Simulation summary

We ran rev-vdW-DF2 on Sc_Ru in RuSi(110) (CsCl type, Ru/Si termination, depth 4.2 Å) and found that its Sc z-coordinate relative to the top atoms of the clean slab (positive towards vacuum) is -4.15 Å, its off-site relaxation distance of scandium is 0.09 Å, its distance from the scandium atom to its nearest silicon neighbor is 2.64 Å, its distance from the scandium atom to its nearest ruthenium neighbor is 2.80 Å, its Bader charge of the scandium atom is 1.28 e and its maximum host-atom displacement is 0.18 Å.

We ran rev-vdW-DF2 on Sc in place of one Si atom in the top plane of the Si-terminated NiSi2(111) surface and found that its Sc z-coordinate relative to the top atoms of the clean slab (positive towards vacuum) is 0.46 Å, its off-site relaxation distance of scandium is 0.46 Å, its distance from the scandium atom to its nearest nickel neighbor is 2.55 Å, its distance from the scandium atom to its nearest silicon neighbor is 2.88 Å, its Bader charge of the scandium atom is 1.35 e and its maximum host-atom displacement is 0.05 Å.